DFT results

Migration of the F interstitial in Ta5N6 [P6_3/mcm] was studied in r2SCAN+rVV10 on rescaled r2SCAN geometries (remark: not checked against measurements; the real crystal is probably full of vacancies, unlike this ideal one), where its classical energy barrier to three-dimensional migration (no ZPE) equals 3.58 eV and its activation energy for three-dimensional migration including r2SCAN zero-point energy equals 3.58 eV.
Within r2SCAN, B migration by the interstitial mechanism in Ta4N5 [I4/m] (remark: not checked against measurements; the barrier for three-dimensional diffusion is at rougher settings; one hop wasn't confirmed by a DFT saddle, so a barrier may be higher; a lower path may have been missed) is found to have a classical energy barrier to three-dimensional migration (no ZPE) of 3.47 eV and a ZPE-corrected migration barrier for 3D diffusion of 3.43 eV.
Migration of the N interstitial in TaSi2 [P6_222] was studied in RPBE on rescaled r2SCAN geometries (remark: not checked against measurements; a lower path may have been missed), where its classical energy barrier to three-dimensional migration (no ZPE) equals 1.00 eV and its activation energy for three-dimensional migration including r2SCAN zero-point energy equals 0.96 eV.
Migration of the I interstitial in CoSi [P2_13] (resting state: I_Si + kicked-out Si) was studied in r2SCAN+rVV10 on rescaled r2SCAN geometries (remark: not checked against measurements; the small cell strains the interstitial, raising its energy; the small cell strains the saddle, raising its energy), where its classical energy barrier to three-dimensional migration (no ZPE) equals 2.73 eV and its activation energy for three-dimensional migration including r2SCAN zero-point energy equals 2.73 eV.
C migration by the interstitial mechanism in Hf [P63/mmc] was studied in r2SCAN+rVV10 on rescaled r2SCAN geometries (remark: the same calculation in r2SCAN missed its lab check on diffusivities), where its classical energy barrier to three-dimensional migration (no ZPE) equals 2.91 eV and its activation energy for three-dimensional migration including r2SCAN zero-point energy equals 2.88 eV.
Migration of the N interstitial in Ti5Si3 [P6_3/mcm] was studied in r2SCAN+rVV10 on rescaled r2SCAN geometries (remark: not checked against measurements), where its classical energy barrier to three-dimensional migration (no ZPE) equals 4.54 eV and its activation energy for three-dimensional migration including r2SCAN zero-point energy equals 4.53 eV.
Within r2SCAN, migration of the S interstitial in Ni2Si [Pnma] (remark: not checked against measurements; the small cell strains the interstitial, raising its energy; the small cell strains the saddle, raising its energy; an unconverged hop may be higher) is found to have a classical energy barrier to three-dimensional migration (no ZPE) of 0.57 eV and a ZPE-corrected migration barrier for 3D diffusion of 0.56 eV.
Migration of the P interstitial in NbSi2 [P6_222] (P kicks out Si and takes its lattice site en route) was studied in r2SCAN (remark: not checked against measurements), where its classical energy barrier to three-dimensional migration (no ZPE) equals 0.98 eV and its ZPE-corrected migration barrier for 3D diffusion equals 0.96 eV.
Migration of the Ar interstitial in Ni2Al3 [P-3m1] was studied in PBEsol on rescaled r2SCAN geometries (remark: not checked against measurements; reaching this path from the most stable site may cost more), where its classical energy barrier to three-dimensional migration (no ZPE) equals 3.12 eV and its activation energy for three-dimensional migration including r2SCAN zero-point energy equals 3.10 eV.
Migration of the Ar interstitial in TiSi2 [Cmcm] (Ar kicks out Si and takes its lattice site en route) was studied in RPBE on rescaled r2SCAN geometries (remark: not checked against measurements; the lowest interstitial has a host atom off its site, which may take a high barrier to reach; the small cell strains the interstitial, raising its energy; the small cell strains the saddle, raising its energy; one hop wasn't confirmed by a DFT saddle, so a barrier may be higher; a lower path may have been missed; reaching this path from the most stable site may cost more), where its classical energy barrier to three-dimensional migration (no ZPE) equals 1.88 eV and its activation energy for three-dimensional migration including r2SCAN zero-point energy equals 1.88 eV.
Within r2SCAN, B migration by the interstitial mechanism in WN [Pm-3m] (remark: not checked against measurements; a lower path may have been missed) is found to have a classical energy barrier to three-dimensional migration (no ZPE) of 5.52 eV and a ZPE-corrected migration barrier for 3D diffusion of 5.48 eV.
Within r2SCAN, migration of the B interstitial in MoSi2 [I4/mmm] (remark: not checked against measurements) is found to have a classical energy barrier to three-dimensional migration (no ZPE) of 2.72 eV and a ZPE-corrected migration barrier for 3D diffusion of 2.67 eV.
Within PBEsol on rescaled RPBE geometries, migration of the Ar interstitial in Co [Fm-3m] (spin-polarized, FM order) (remark: not checked against measurements; the small cell strains the interstitial, raising its energy; the small cell strains the saddle, raising its energy) is found to have a classical energy barrier to three-dimensional migration (no ZPE) of 0.40 eV and a migration energy Em for three-dimensional diffusion including RPBE ZPE of 0.37 eV.
Within r2SCAN+rVV10 on rescaled r2SCAN geometries, migration of the Ar interstitial in TaN [P-62m] (Ar kicks out N and takes its lattice site en route) (remark: not checked against measurements; the small cell strains the interstitial, raising its energy; the small cell strains the saddle, raising its energy; a lower path may have been missed) is found to have a classical energy barrier to three-dimensional migration (no ZPE) of 3.73 eV and an activation energy for three-dimensional migration including r2SCAN zero-point energy of 3.71 eV.
S migration by the interstitial mechanism in Mo3Si [Pm-3n] was studied in r2SCAN (remark: not checked against measurements), where its classical energy barrier to three-dimensional migration (no ZPE) equals 0.46 eV and its ZPE-corrected migration barrier for 3D diffusion equals 0.44 eV.
Migration of the Ar interstitial in Ru [P6_3/mmc] was studied in r2SCAN+rVV10 on rescaled r2SCAN geometries (remark: not checked against measurements; the small cell strains the interstitial, raising its energy; the small cell strains the saddle, raising its energy), where its classical energy barrier to three-dimensional migration (no ZPE) equals 1.05 eV and its activation energy for three-dimensional migration including r2SCAN zero-point energy equals 1.03 eV.
Migration of the B interstitial in ZrSi2 [Cmcm] (resting state: B_Si + kicked-out Si) was studied in PBEsol on rescaled r2SCAN geometries (remark: not checked against measurements; an unconverged hop may be higher), where its classical energy barrier to three-dimensional migration (no ZPE) equals 1.29 eV and its activation energy for three-dimensional migration including r2SCAN zero-point energy equals 1.30 eV.
Within r2SCAN, Br migration by the interstitial mechanism in Pd [Fm-3m] (remark: not checked against measurements; run without spin, though r2SCAN would give the crystal moments; the small cell strains the interstitial, raising its energy; the small cell strains the saddle, raising its energy; the barrier differs much at the rougher settings that chose the path) is found to have a classical energy barrier to three-dimensional migration (no ZPE) of 0.43 eV and a ZPE-corrected migration barrier for 3D diffusion of 0.41 eV.
Within RPBE on rescaled r2SCAN geometries, migration of the I interstitial in Al [Fm-3m] (resting state: I_Al + kicked-out Al) (remark: not checked against measurements; the small cell strains the interstitial, raising its energy; the small cell strains the saddle, raising its energy; a lower path may have been missed; reaching this path from the most stable site may cost more) is found to have a classical energy barrier to three-dimensional migration (no ZPE) of 0.85 eV and an activation energy for three-dimensional migration including r2SCAN zero-point energy of 0.85 eV.
Within PBEsol on rescaled r2SCAN geometries, migration of the Br interstitial in OsAl [Pm-3m] (remark: not checked against measurements; the small cell strains the interstitial, raising its energy; the small cell strains the saddle, raising its energy) is found to have a classical energy barrier to three-dimensional migration (no ZPE) of 1.03 eV and an activation energy for three-dimensional migration including r2SCAN zero-point energy of 1.02 eV.
C migration by the interstitial mechanism in IrO2 [P42/mnm] (at rest C takes a site of O and pushes that atom out) was studied in PBEsol on rescaled r2SCAN geometries (remark: not checked against measurements), where its classical energy barrier to three-dimensional migration (no ZPE) equals 2.35 eV and its activation energy for three-dimensional migration including r2SCAN zero-point energy equals 2.33 eV.